Simulation summary

Formula  System  Functional  Remark  Photon energy at which the O K-edge absorption cross section first reaches 0.25 Mb [eV]  Centre of gravity of the oxygen K-edge X-ray absorption spectrum over 528–548 eV [eV]  O K-edge XANES peak energy (peak 1 of 3) [eV]  O K-edge XAS peak position (peak 2 of 3) [eV]  Photon energy at the 3rd of 3 O K-edge absorption maxima [eV]
reduced-density amorphous InGaZnO4 (ρ = 5.53 g cm⁻³)  O atom (neighbours Ga at 1.85 Å (which has 4 O), Zn at 2.06 Å (5 O), In at 2.18 Å (5 O); 1.74 Å from the defect) at an O vacancy (charge +2; the missing O was bonded to 2 In and 2 Zn; nearest metals In at 2.0 Å, Zn at 2.5 Å, In at 2.6 Å, Zn at 3.1 Å and Zn at 3.3 Å), broadening width 1 eV, energies corrected to reproduce the experimental peak in ZnO  LAK with a full core hole on r2SCAN geometries  such values missed their lab check; a learned potential made the glass; includes a lasting rearrangement of the glass  531.50  538.20  534.1  540.4  544.0